compound	symmetry	functional	density of states within about 0.4 eV of the Fermi level [states/eV per atom]
Cu₅Sn	P2/m, No. 10	DFT-LDA	0.278